Simulation summary

formula; space group; system; functional; remark; result
norsethite BaMgC₂O₆ (112̄0); #166; t_film = 10.2 Å; HSE06@PBE; -; theoretical band gap 5.83 eV
TlIn₂P₃ (112̄0); #156; t_film = 8.4 Å; r2SCAN meta-GGA; doubtful: it includes the strain energy of another functional's geometry; surface energy 0.62 J/m²
HfTiO4; Pmmm; -; SevenNet-0+D3(BJ) (machine-learned potential); -; volume 11.6 Å³ per atom
NiAs-type ZrTe; #194; Zr-site Hf, 1 of 18 replaced; DFT (PBEsol); -; density of states within about 0.4 eV of the Fermi level 0.427 states/eV per atom
Mg₃Pt₂Al; #227; Pt-site Cu, 1 of 8 replaced; DFT (PBEsol); -; substitution energy 1.78 eV
GeSi2N4; P21/m; (010) surface, 6.0 Å film; DFT (PBE); -; "mean distance to the nearest neighbour 1.707 Å; distance between the film's outermost nuclei 4.994 Å; shortest distance between two atoms 1.623 Å"
Cu2CdSn; P-6m2; (11-20) surface, 8.4 Å film; DFT (PBEsol); -; work function 4.37 eV
HfTiRuN₃; #156; neutral vacancy on the Ru sublattice, 24-atom simulation cell; DFT (PBEsol); -; "mean outward shift of the defect site's first shell of neighbours 0.074 Å; largest shift of a host atom 0.095 Å"
RhCo₂Ni; #25; -; DFT (PBE); -; "lattice constant a 2.593 Å; lattice constant b 4.124 Å; lattice constant c 4.448 Å"
PtPdGe2; Pmn21; (100) surface, 7.3 Å film; DFT (PBEsol); -; surface energy 1.40 J/m²
InS; #160; isolated sheet, 4 monolayers; HSE06@PBE; doubtful; electron affinity 4.60 eV
V₆BiSb₃; #160; -; optB86b-vdW; doubtful: it includes the strain energy of another functional's geometry; energy of mixing from V3Sb2 and V3Bi2 in the R-3m structure 13.76 meV/atom